Formula; Space group; Case; Theory; Surface energy per unit area [J/m²]
Ba2NbO4; I4/mmm; (001) surface; DFT (r2SCAN); 0.48
SnCdCuAgSe₄ (101) surface; I-4; -; DFT (r2SCAN); 0.33